Simulation summary

La4GeSe2S (space group Imma)
functional: r2SCAN+rVV10
band center ε_4p − EF of occupied Ge states: -1.52 eV
n(Se 4p) per atom summed over filled states: 4.5
band center ε_4p − EF of occupied Se states: -4.15 eV
n(S 3p) per atom summed over filled states: 4.6
band center ε_3p − EF of occupied S states: -4.46 eV